First-principles data

[DFT (PBEsol)] InAlS3 in R3c, +1% biaxial strain in the (0001) plane (remark: without LO-TO splitting): highest phonon wavenumber at q = 0 (without LO–TO splitting) = 358 cm⁻¹
[SevenNet-0 (machine-learned potential)] W2CrRuN4 in P3m1 (remark: without LO-TO splitting): highest phonon wavenumber at q = 0 (without LO–TO splitting) = 789 cm⁻¹
[DFT (PBEsol)] TlInCdGeTe4 in I222 (remark: without LO-TO splitting): highest phonon wavenumber at q = 0 (without LO–TO splitting) = 205 cm⁻¹
[PET-OMAD-S (machine-learned potential)] InAl4P4Sb in R3m (remark: without LO-TO splitting): highest phonon wavenumber at q = 0 (without LO–TO splitting) = 441 cm⁻¹
[r2SCAN meta-GGA] LaAuCu4 in F-43m (remark: without LO-TO splitting): highest phonon wavenumber at q = 0 (without LO–TO splitting) = 238 cm⁻¹
[MACE-MPA-0 (machine-learned potential)] V2Cu3 in I4/mmm (remark: without LO-TO splitting): highest phonon wavenumber at q = 0 (without LO–TO splitting) = 234 cm⁻¹
[MACE-MPA-0 (machine-learned potential)] GdRuGe2 in P21/m (remark: without LO-TO splitting): highest phonon wavenumber at q = 0 (without LO–TO splitting) = 281 cm⁻¹
[DFT (PBEsol)] Hg3SnS4 in Pm-3m (remark: without LO-TO splitting): highest phonon wavenumber at q = 0 (without LO–TO splitting) = 242 cm⁻¹
[HSE06 hybrid DFT] Ru2NiSn in P4/mmm (remark: without LO-TO splitting): highest phonon wavenumber at q = 0 (without LO–TO splitting) = 277 cm⁻¹
[MACE-MPA-0 (machine-learned potential)] Ba2GaNbO6 in P4/mmm, -2.4% uniaxial strain along [100], other dimensions held (remark: without LO-TO splitting): highest phonon wavenumber at q = 0 (without LO–TO splitting) = 656 cm⁻¹
[DFT (PBEsol)] delta-TiH2 in Fm-3m, +2% uniaxial strain along [110] (remark: doubtful: the cells may differ in a second way, such as a distortion that only some of them made, so their differences needn't come from the stated change; without LO-TO splitting): highest phonon wavenumber at q = 0 (without LO–TO splitting) = 1371 cm⁻¹
[MACE-MPA-0 (machine-learned potential)] Mn4FePtCo4 in P4mm (remark: without LO-TO splitting): highest phonon wavenumber at q = 0 (without LO–TO splitting) = 239 cm⁻¹
[rVV10] HfZrTaSe6 in Cm (remark: without LO-TO splitting): highest phonon wavenumber at q = 0 (without LO–TO splitting) = 238 cm⁻¹
[vdW-DF-cx] HgPbSeTe in R3m (remark: without LO-TO splitting): highest phonon wavenumber at q = 0 (without LO–TO splitting) = 151 cm⁻¹
[SevenNet-l3i5 (machine-learned potential)] Mn3Fe3Pt2Ni4 in P2/m (remark: doubtful: it relaxed to a cell whose proportions differ from the given one's by over 8%; without LO-TO splitting): highest phonon wavenumber at q = 0 (without LO–TO splitting) = 358 cm⁻¹
[PET-OMat-S (machine-learned potential)] Hf2WRu3Si3 in Amm2 (remark: without LO-TO splitting): highest phonon wavenumber at q = 0 (without LO–TO splitting) = 415 cm⁻¹